Calculations on Ce2C3 (cerium carbide) in I-43d, cubic with r²SCAN (remark: metallic, and in good metals electrons carry most of the heat) yield a bulk-to-shear modulus ratio of 1.64, a longitudinal sound velocity vL of 5.59 km/s, a vt of 3.24 km/s, an average sound speed v_avg of 3.60 km/s, a Debye temperature of 436 K and a lower limit of lattice thermal conductivity of 1.1 W/m·K. Measurements on Ce2C3 (I-43d) find a Debye temperature of 344 K (296 K, neutron diffraction). With r²SCAN+rVV10, we obtain for ordered Rb0.5Na0.5ZnSb in P-3m1, trigonal a bulk-to-shear modulus ratio of 1.38, a longitudinal sound velocity vL of 3.59 km/s, a vt of 2.18 km/s, an average sound speed v_avg of 2.41 km/s, a Debye temperature of 234 K and a lower limit of lattice thermal conductivity of 0.47 W/m·K. Calculations on intermetallic ErTi2Ga4 in I4/mmm, tetragonal with r²SCAN (remark: metallic, and in good metals electrons carry most of the heat) yield a bulk-to-shear modulus ratio of 1.62, a longitudinal sound velocity vL of 5.08 km/s, a vt of 2.96 km/s, an average sound speed v_avg of 3.28 km/s, a Debye temperature of 376 K and a lower limit of lattice thermal conductivity of 0.91 W/m·K. Calculations on intermetallic MgPtCuZn in I-4m2, tetragonal with r²SCAN (remark: metallic, and in good metals electrons carry most of the heat) yield a bulk-to-shear modulus ratio of 3.14, a longitudinal sound velocity vL of 4.29 km/s, a vt of 2.03 km/s, an average sound speed v_avg of 2.28 km/s, a Debye temperature of 281 K and a lower limit of lattice thermal conductivity of 0.79 W/m·K. Calculations on Rb2U3O8(TeO3)2 in P-1 with r²SCAN yield a bulk-to-shear modulus ratio of 1.55, a longitudinal sound velocity vL of 3.03 km/s, a vt of 1.78 km/s, an average sound speed v_avg of 1.98 km/s, a Debye temperature of 224 K and a lower limit of lattice thermal conductivity of 0.53 W/m·K. Calculations on MgZn4Te5 in P3m1 with r²SCAN+rVV10 yield a bulk-to-shear modulus ratio of 2.32, a longitudinal sound velocity vL of 3.81 km/s, a vt of 2.00 km/s, an average sound speed v_avg of 2.23 km/s, a Debye temperature of 216 K and a lower limit of lattice thermal conductivity of 0.46 W/m·K. Calculations on intermetallic YMgPdGa in F-43m, cubic with r²SCAN (remark: metallic, and in good metals electrons carry most of the heat) yield a bulk-to-shear modulus ratio of 3.29, a longitudinal sound velocity vL of 4.32 km/s, a vt of 2.01 km/s, an average sound speed v_avg of 2.26 km/s, a Debye temperature of 250 K and a lower limit of lattice thermal conductivity of 0.64 W/m·K. With r²SCAN, we obtain for La5Ir4Sn10 in P4/mbm (remark: metallic, and in good metals electrons carry most of the heat) a bulk-to-shear modulus ratio of 2.27, a longitudinal sound velocity vL of 4.01 km/s, a vt of 2.11 km/s, an average sound speed v_avg of 2.36 km/s, a Debye temperature of 240 K and a lower limit of lattice thermal conductivity of 0.54 W/m·K. Calculations on Y5Si2Te2 in Cmce with r²SCAN+rVV10 (remark: metallic, and in good metals electrons carry most of the heat) yield a bulk-to-shear modulus ratio of 1.64, a longitudinal sound velocity vL of 4.61 km/s, a vt of 2.67 km/s, an average sound speed v_avg of 2.97 km/s, a Debye temperature of 300 K and a lower limit of lattice thermal conductivity of 0.64 W/m·K. With r²SCAN+U, we obtain for RbU(BO3)2 in R-3 a bulk-to-shear modulus ratio of 1.90, a longitudinal sound velocity vL of 3.85 km/s, a vt of 2.14 km/s, an average sound speed v_avg of 2.39 km/s, a Debye temperature of 289 K and a lower limit of lattice thermal conductivity of 0.75 W/m·K. Calculations on C11H12ClNO4 in P-1, triclinic with r²SCAN+rVV10 yield a bulk-to-shear modulus ratio of 2.83, a longitudinal sound velocity vL of 4.03 km/s, a vt of 1.98 km/s, an average sound speed v_avg of 2.22 km/s, a Debye temperature of 314 K and a lower limit of lattice thermal conductivity of 1.0 W/m·K. With r²SCAN+U, we obtain for MnSnRuO6 (manganese tin ruthenium oxide) in P42nm, tetragonal a bulk-to-shear modulus ratio of 2.00, a longitudinal sound velocity vL of 7.46 km/s, a vt of 4.08 km/s, an average sound speed v_avg of 4.55 km/s, a Debye temperature of 615 K and a lower limit of lattice thermal conductivity of 1.8 W/m·K. With r²SCAN, we obtain for Ca2Bi2O5 (calcium bismuth oxide) in P-1, triclinic a bulk-to-shear modulus ratio of 1.74, a longitudinal sound velocity vL of 3.62 km/s, a vt of 2.07 km/s, an average sound speed v_avg of 2.30 km/s, a Debye temperature of 268 K and a lower limit of lattice thermal conductivity of 0.66 W/m·K. Calculations on intermetallic MgPdZn2Ga in Cmcm, orthorhombic with r²SCAN (remark: metallic, and in good metals electrons carry most of the heat) yield a bulk-to-shear modulus ratio of 2.77, a longitudinal sound velocity vL of 4.58 km/s, a vt of 2.26 km/s, an average sound speed v_avg of 2.54 km/s, a Debye temperature of 299 K and a lower limit of lattice thermal conductivity of 0.80 W/m·K. With r²SCAN, we obtain for VAu3 in P4/nmm (remark: metallic, and in good metals electrons carry most of the heat) a bulk-to-shear modulus ratio of 4.05, a longitudinal sound velocity vL of 3.36 km/s, a vt of 1.45 km/s, an average sound speed v_avg of 1.64 km/s, a Debye temperature of 190 K and a lower limit of lattice thermal conductivity of 0.53 W/m·K. Calculations on Sc8PSe4S3 in R-3m with r²SCAN (remark: metallic, and in good metals electrons carry most of the heat) yield a bulk-to-shear modulus ratio of 1.73, a longitudinal sound velocity vL of 6.20 km/s, a vt of 3.54 km/s, an average sound speed v_avg of 3.94 km/s, a Debye temperature of 438 K and a lower limit of lattice thermal conductivity of 1.0 W/m·K.